{"formula": "gas-phase reaction GeH(OCH₃)₃ + CH₃OH → Ge(OCH₃)₄ + H₂", "xc": "PW6B95-D3(BJ)//ωB97X-D3(BJ)", "ΔrH(298 K) [kJ mol⁻¹]": -34.9}
{"formula": "gas-phase reaction Ga(NH₂)F₂ + NH₃ → Ga(NH₂)₂F + HF", "xc": "PBE0-D3(BJ)//ωB97X-D3(BJ)", "ΔrH(298 K) [kJ mol⁻¹]": 40.9}
{"formula": "gas-phase protolysis Ni(CH2CHCH2)Cp + PH3 → Ni(CH2CHCH2)(PH2) + CpH", "xc": "PBE0-D3(BJ)//ωB97X-D3(BJ)", "remark": "the same calculation in ωB97M-V missed its lab check on transition metals' reaction enthalpies", "ΔrH(298 K) [kJ mol⁻¹]": 125.4}
{"formula": "gas-phase reaction between MoCl₄ and SiCl₃ yielding MoCl₃ and SiCl₄ by abstraction", "xc": "r2SCAN-D4//ωB97X-D3(BJ)", "remark": "the same calculation in ωB97M-V missed its lab check on transition metals' reaction enthalpies", "ΔrH(298 K) [kJ mol⁻¹]": -92.3}
{"formula": "the gas-phase ligand exchange TaH2(CH3)Cl2 + AlH3 → TaH3Cl2 + AlH2(CH3)", "xc": "ωB97M-V//ωB97X-D3(BJ)", "remark": "not checked against measurements", "ΔrH(298 K) [kJ mol⁻¹]": -8.5, "Gibbs free energy change for the reaction at 100 °C and 1 bar [kJ mol⁻¹]": -18.3, "Gibbs free energy change for the reaction at 200 °C and 1 bar [kJ mol⁻¹]": -21.1, "Gibbs free energy change for the reaction at 300 °C and 1 bar [kJ mol⁻¹]": -24.0, "Gibbs free energy change for the reaction at 400 °C and 1 bar [kJ mol⁻¹]": -26.8}
{"formula": "gas-phase reaction RuCl₂(CO)₃ + N₂H₄ → Ru(NH₂NH)Cl(CO)₃ + HCl", "xc": "PBE0-D3(BJ)//ωB97X-D3(BJ)", "remark": "the same calculation in ωB97M-V missed its lab check on transition metals' reaction enthalpies", "ΔrH(298 K) [kJ mol⁻¹]": -40.1}
{"formula": "gas-phase reaction NbCl₄F + HF → NbCl₃F₂ + HCl", "xc": "r2SCAN-D4//ωB97X-D3(BJ)", "remark": "the same calculation in ωB97M-V missed its lab check on transition metals' reaction enthalpies", "ΔrH(298 K) [kJ mol⁻¹]": -35.9}
{"formula": "gas-phase reaction PtF₆ + H₂O₂ → Pt(OOH)F₅ + HF", "xc": "PW6B95-D3(BJ)//ωB97X-D3(BJ)", "remark": "the same calculation in ωB97M-V missed its lab check on transition metals' reaction enthalpies; a species has a lower, rearranged form; strong spin-orbit coupling is left out", "ΔrH(298 K) [kJ mol⁻¹]": -177.1}
{"formula": "gas-phase reaction TiHI₃ + H₂ → TiH₂I₂ + HI", "xc": "r2SCAN-D4//ωB97X-D3(BJ)", "remark": "the same calculation in ωB97M-V missed its lab check on transition metals' reaction enthalpies", "ΔrH(298 K) [kJ mol⁻¹]": 192.1}
{"formula": "the gas-phase oxidative addition Ir(C2H4)Cp + N2H4 → Ir(C2H4)(NH2)2Cp", "xc": "PW6B95-D3(BJ)//ωB97X-D3(BJ)", "remark": "the same calculation in ωB97M-V missed its lab check on transition metals' reaction enthalpies", "ΔrH(298 K) [kJ mol⁻¹]": -152.1}